vdW-DF-cx run on Co2PI (P-6m2), on the lattice of Mn2PI finished: magnetic moment = 0.30 Bohr magnetons per atom
DFT (PBEsol) run on CsRbLi4Cl6 (C2/m) finished: electron effective mass m* = 0.43 m₀